| formula | symmetry | case | theory | remark | result | experiment |
|---|---|---|---|---|---|---|
| AlCo₆W | P4/mmm | - | LDA | - | density of states within about 0.2 eV of the Fermi energy 1.197 states/eV per atom; spin polarisation in the vicinity of the Fermi level -16.34 %; maximum local spin moment 0.337 μ_B | - |
| Ba2ZrPbO6 | P4/mmm | - | GGA-PBE | doubtful | minimum optical phonon frequency ω_min at the Γ point (imaginary modes negative) -67.02 cm⁻¹ | - |
| GaAlSb2 | Pmn21 | - | GGA-PBE | - | vL (polycrystal) 4.284 km/s; polycrystalline shear wave velocity 2.495 km/s; elastic-constant Debye temperature TD 265.0 K | - |
| SnGeO2 | P4mm | - | SCAN | doubtful: it includes the strain energy of another functional's geometry | energy relative to the ordered P4/nmm structure 4.608 meV per atom | - |
| Ni | Fm-3m | - | GGA-PBEsol | - | bulk elastic modulus 227 GPa | bulk modulus = 186 GPa (300 K) |
| NiAs-type PtSn | P63/mmc | -2% uniaxial strain along [11-20] | r²SCAN | - | total density of states (TDOS) at EF 0.364 states/eV per atom; mean Fermi velocity ⟨vF⟩ 10.22 10⁵ m/s | - |
| NiPr₃Ru | P6₃/m | - | GGA-PBE | - | unit cell dimension a 7.796 angstrom; cell length c 4.974 angstrom | - |
| Sn5S3Se7 | Cm | +2.4% biaxial strain in the (010) plane | PBE+D3(BJ) | - | maximum first-shell Sn–neighbour separation r_max 2.764 angstrom; (010) out-of-plane strain -0.837 % | - |